Computed values

Compound, Space group, Theory, Compression modulus [GPa]
Cu1 La1 Rh4, P6̄m2, r2SCAN, 173
Cr1 Cu1 Pt6, P4/mmm, r2SCAN, 240
Ga4 Ir3 La2 Ni1, P4̄m2, r2SCAN, 135
As2 Cu2 Ge1 Si1 Ti2, P4̄m2, r2SCAN, 127
Cl6 K2 Pu1, P1̄, r2SCAN+rVV10, 14
In3 Mg2 Sn3, Pmmm, r2SCAN, 47
Fe6 Ni5 Rh1, Cmmm, r2SCAN, 195
O4 Pd1 Ti1, I4₁md, r2SCAN, 228